The etch step (*Si)SiF3 + HCl(g) → *SiH + SiClF3(g) (HCl breaking the last Si-Si back bond; once the site has reacted with 2 F2) on Si(111), with one F on each top Si atom (1.15 nm² cell) was studied in r2SCAN+rVV10 (remark: an adsorbed atom starts beneath the surface; may include the relief of strain in an etched pit; other bonds change too; the product probably lies well above its usual form), where its length of the newly formed Si–H bond in the product equals 1.51 Å.